First-principles data

La2C2N4ClF (space group #6); PET-MAD-S 1.6 (machine-learned potential); Debye temperature ΘD from the average sound velocity: 362.1 K
ZnCdMgSe3 (space group #156); DFT-PBEsol; Debye temperature ΘD from the average sound velocity: 220.4 K